Computed values

1. In5P4Sb [Cm]: GFN1-xTB (tight binding) (remark: without LO-TO splitting) highest Γ-point phonon frequency 342 1/cm
2. tetragonal SrCaWMoO8 [#82]: PET-OMat-S (machine-learned potential) (remark: without LO-TO splitting) highest Γ-point phonon frequency 857 1/cm